DFT results

compound & space group & method & remark & excess enthalpy over a mechanical mixture of Cm ScIn$_2$Ga$_3$N$_6$ and Cm ScIn$_2$Al$_3$N$_6$ [meV/atom] \\
\hline
ScIn$_2$AlGa$_2$N$_6$ & Cm, No. 8 & rev-vdW-DF2 & doubtful: it includes the strain energy of another functional's geometry & -0.565 \\